a-HfO2 (6.7 OH/nm²), reaction [C2F3O2]* + HfCp(NMe2)3 → NMe2* + [C2F3O2]Hf(C5H5)(NMe2)2* (HfCp(NMe2)3 = (cyclopentadienyl)tris(dimethylamido)hafnium) at a full inhibitor layer of CF3COOH (bound by CF3COOH + OH* → C2O2F3* + H2O; 4.2 per nm²), slab cell with a surface area of 1.19 nm²
functional: r²SCAN+rVV10
remark: an unconfirmed saddle; one patch of a glass that a learned potential made
smaller reactive Hf-O separation at the transition state: 2.57 Å
longer of the two Hf-O distances involved in the reaction at the transition state: 2.69 Å
smaller reactive N-Hf separation at the transition state: 2.37 Å
longer of the two N-Hf distances involved in the reaction at the transition state: 2.37 Å

NH2/NH-terminated amorphous Si3N4 (4.3 NH2/nm², 4.3 NH/nm²), reaction [C2H3O2]* + HfCp2Me2 → Me* + [C2H3O2]Hf(C5H5)2Me (HfCp2Me2 = bis(cyclopentadienyl)dimethylhafnium) at a full inhibitor layer of acetic acid (bound by AcOH + NH2* → C2H3O2* + NH3; 4.3 per nm²), less one molecule per cell,, slab cell with a surface area of 1.16 nm²
functional: r²SCAN+rVV10
remark: one patch of a glass that a learned potential made; the slab has a lower form
TS bond length of the reacting Hf–O pair: 3.98 Å
TS bond length of the reacting C–Si pair: 2.27 Å
TS bond length of the reacting Hf–C pair: 2.42 Å
TS bond length of the reacting O–Si pair: 1.79 Å

bare Cu(111), reaction [C2H5O]* + Hf(MeCp)2Me(OMe) → Me* + [C2H5O]Hf(MeCp)2(OMe) (Hf(MeCp)2Me(OMe) = methoxo(methyl)bis(methylcyclopentadienyl)hafnium) at a full inhibitor layer of ethanol (bound by EtOH → C2H5O* + ½ H2; 4.7 per nm²), 1.48 nm² cell
functional: r²SCAN+rVV10
remark: an unconfirmed saddle
TS bond length of the reacting Hf–O pair: 2.59 Å
TS bond length of the reacting Hf–C pair: 2.38 Å
TS bond length of the reacting C–Cu pair: 3.10 Å
TS bond length of the reacting O–Cu pair: 2.09 Å

a-SiO2 (4.1 OH/nm²), reaction [C2H3O2]* + HfCp(OMe)3 → OMe* + [C2H3O2]Hf(C5H5)(OMe)2 (HfCp(OMe)3 = (cyclopentadienyl)trimethoxohafnium) at a full inhibitor layer of acetic acid (bound by AcOH + OH* → C2H3O2* + H2O; 3.4 per nm²), less one molecule per cell,, slab cell with a surface area of 1.45 nm²
functional: r²SCAN+rVV10
remark: one patch of a glass that a learned potential made; the slab has a lower form
smaller reactive Hf-O separation at the transition state: 2.19 Å
longer of the two Hf-O distances involved in the reaction at the transition state: 2.99 Å
smaller reactive O-Si separation at the transition state: 1.74 Å
longer of the two O-Si distances involved in the reaction at the transition state: 1.81 Å

bare Ru(0001), reaction [C3H7O]* + HfCl4 → Cl* + [C3H7O]HfCl3* at a full inhibitor layer of isopropanol (bound by iPrOH → C3H7O* + ½ H2; 3.8 per nm²), less one molecule per cell,, 1.57 nm² cell
functional: r²SCAN+rVV10
remark: an unconfirmed saddle
TS bond length of the reacting Hf–O pair: 1.98 Å
TS bond length of the reacting Hf–Cl pair: 3.09 Å
TS bond length of the reacting Cl–Ru pair: 2.49 Å

native cobalt oxide, modelled as wurtzite CoO(0001) with 5.7 bridging OH/nm², reaction [C2H3O2]* + Hf(NMe2)4 → NMe2* + [C2H3O2]Hf(NMe2)3* (Hf(NMe2)4 = tetrakis(dimethylamido)hafnium) at a full inhibitor layer of acetic acid (bound by AcOH + OH* → C2H3O2* + H2O; 5.7 per nm²), slab cell with a surface area of 1.40 nm²
functional: r²SCAN+rVV10
remark: an unconfirmed saddle
TS bond length of the reacting Hf–O pair: 2.10 Å
TS bond length of the reacting N–Co pair: 1.94 Å
TS bond length of the reacting Hf–N pair: 2.95 Å
TS bond length of the reacting O–Co pair: 4.20 Å

clean W(110), reaction [C4H7O]* + Hf(NMe2)4 → NMe2* + [C4H7O]Hf(NMe2)3* (Hf(NMe2)4 = tetrakis(dimethylamido)hafnium) at a full inhibitor layer of butanal (bound by butanal → C4H7O* + ½ H2; 4.0 per nm²), less one molecule per cell,, slab cell with a surface area of 1.48 nm²
functional: r²SCAN+rVV10
TS bond length of the reacting Hf–O pair: 2.26 Å
TS bond length of the reacting Hf–N pair: 2.43 Å
TS bond length of the reacting N–W pair: 2.56 Å
TS bond length of the reacting O–W pair: 2.24 Å

clean Mo(110), reaction [C2H3O]* + Hf(NMe2)4 → NMe2* + [C2H3O]Hf(NMe2)3* (Hf(NMe2)4 = tetrakis(dimethylamido)hafnium) at a full inhibitor layer of acetic acid (bound by AcOH → C2H3O* + O* + ½ H2; 3.9 per nm²), slab cell with a surface area of 1.54 nm²
functional: r²SCAN+rVV10
TS bond length of the reacting Hf–O pair: 2.38 Å
TS bond length of the reacting Hf–N pair: 2.94 Å
TS bond length of the reacting N–Mo pair: 2.20 Å

clean Co(0001), reaction [C2H5O]* + Hf(NMe2)4 → NMe2* + [C2H5O]Hf(NMe2)3 (Hf(NMe2)4 = tetrakis(dimethylamido)hafnium) at a full inhibitor layer of ethanol (bound by EtOH → C2H5O* + ½ H2; 5.4 per nm²), less one molecule per cell,, slab cell with a surface area of 1.47 nm²
functional: r²SCAN+rVV10
remark: an unconfirmed saddle; the reference layer relaxed to a lower form
TS bond length of the reacting Hf–O pair: 3.28 Å
TS bond length of the reacting Hf–N pair: 2.17 Å
TS bond length of the reacting N–Co pair: 2.49 Å
TS bond length of the reacting O–Co pair: 3.02 Å